Calculated properties

Ca2ZnN (No. 63) was studied in r2SCAN meta-GGA, where its net magnetic moment μ equals 0.00 μB per atom.
HfVTc (No. 74) was studied in r2SCAN meta-GGA, where its ΔHf equals -0.41 eV per atom.
β-AuCd was studied in r2SCAN meta-GGA, where its shear modulus equals 15 GPa and its E equals 42 GPa.
Within r2SCAN meta-GGA, ZnMo2O4 (No. 46) is found to have a ΔHf of -1.79 eV per atom.
Within r2SCAN meta-GGA, Ti3O (No. 149) is found to have a B0 of 166 GPa.
Sb2F7 (No. 11) was studied in evGW0, where its calculated Eg equals 7.77 eV.
Within LDA against the same mixture relaxed again, Zr2Ti2GaC3 (P63/mmc) (compare: mixture) is found to have a formation energy with respect to competing phases (LDA) of 46 meV atom⁻¹.
Within r2SCAN meta-GGA, Ga2Te3 (gallium sesquitelluride) (No. 44) is found to have a ΔHf of -0.39 eV per atom. As measured, Ga2Te3 (F-43m) has a formation enthalpy of -199 kJ/mol (298 K, calorimetry).